L12 AlZr3 was studied in isotropic Eliashberg theory in PBEsol, where its superconducting temperature by isotropic Eliashberg theory equals 0.4 K. In the lab, it shows a superconducting temperature of 0.73 K.
niobium(II) oxide (Pm-3m, #221) was studied in GGA-PBEsol, where its logarithmic mean energy of the phonons that couple equals 26.7 meV, its London penetration depth without defects equals 43 nm, its coherence length without defects equals 401 nm, its spread of the superconducting gap over the Fermi surface equals 96 % and its product of λ and the phonons' mean square energy equals 500 meV².
Within optB86b-vdW, SrLiN (P4_2/mmc, #131) is found to have a volume of 18 Å³ per atom.
YNi5 (P6/mmm) was studied in r2SCAN+rVV10, where its net magnetic moment equals 0.3 μB per atom.
Within r²SCAN, In2MgLi2 (R-3m, #166) is found to have a net magnetic moment of 0.0 μB per atom.
Within r²SCAN, KIO3 (Pc) is found to have a calculated least direct gap of 3.45 eV. In experiments on KIO3 (P1), the optical gap is 4.02 eV (single crystal, 298 K, optical absorption edge).
Within r²SCAN, AlScCuO4 (Cm, #8) is found to have a formation energy of -2.7 eV per atom.
C15 Zn2Mg (Fd-3m, #227) was studied in GGA-PBEsol, where its resistivity at 300 K equals 7 μΩ cm. As measured, Zn2Mg (P63/mmc) has a resistivity of 18.975 μΩ cm (polycrystal, 313 K, electrical conductivity, deformed sample).